Computed values

GGA-PBEsol predicts that ScAgO2 in P63/mmc (+1% biaxial strain in the (0001) plane) (remark: without LO-TO splitting) has a top zone-centre optical mode of 668 cm-1.
PET-OMat-S (machine-learned potential) gives BaIrNiCu in R3m (remark: without LO-TO splitting) a top zone-centre optical mode of 230 cm-1.